the reaction Ru(PhEt)(chd)* → Ru(PhEt)* + chd* on Ru(10-15), PhEt: ethylbenzene, chd: 1,3-cyclohexadiene by RPBE//rev-vdW-DF2 => apparent activation barrier, referenced to the gas-phase reactant -1.77 eV
the reaction MoCl4* → MoCl3* + Cl* on Mo(110) precovered with 23.2 B per nm², 1.12 nm² cell by RPBE//rev-vdW-DF2 (remark: the barrier may be too low, as DFT didn't follow the whole path) => apparent activation barrier, referenced to the gas-phase reactant -1.29 eV, TS energy shift, covered minus clean surface, gas-referenced 2.15 eV